Simulation summary

1. wurtzite ZnO, Na substitutional on Zn, charge -1: r2SCAN meta-GGA distance from Na to O (the 3 nearest O) 2.17 Å, stretching force constant between Na and O (the 3 nearest O) 3.8 eV/Å², distance from Na to O (the 4th nearest O) 2.20 Å, stretching force constant between Na and O (the 4th nearest O) 3.1 eV/Å²
2. tetragonal rutile SnO$_{2}$, Na substitutional on Sn, charge -3: HSE06 hybrid DFT distance from Na to O (the 2 nearest O) 2.17 Å, stretching force constant between Na and O (the 2 nearest O) 3.4 eV/Å², distance from Na to O (the 3rd to 6th nearest O) 2.24 Å, stretching force constant between Na and O (the 3rd to 6th nearest O) 2.2 eV/Å²
3. MgO (magnesium oxide) (space group Fm$\bar{3}$m, cubic), Na substitutional on Mg, charge -1: DFT (PBEsol) distance from Na to O (the 6 nearest O) 2.21 Å, stretching force constant between Na and O (the 6 nearest O) 2.5 eV/Å²
4. ZnInGaO$_{4}$ (zinc indium gallium oxide) (space group R3m, rhombohedral), Na substitutional on In, ordered model, charge -2: r2SCAN meta-GGA distance from Na to O (the 6 nearest O) 2.35 Å, stretching force constant between Na and O (the 6 nearest O) 1.0 eV/Å²
5. β-Ga$_{2}$O$_{3}$ (space group C2/m, monoclinic), Na substitutional on Ga, octahedral Ga site, charge -2: HSE06 hybrid DFT distance from Na to O (the nearest O) 2.13 Å, stretching force constant between Na and O (the nearest O) 4.3 eV/Å², distance from Na to O (the 2nd to 3rd nearest O) 2.20 Å, stretching force constant between Na and O (the 2nd to 3rd nearest O) 3.0 eV/Å², distance from Na to O (the 4th nearest O) 2.23 Å, stretching force constant between Na and O (the 4th nearest O) 2.4 eV/Å²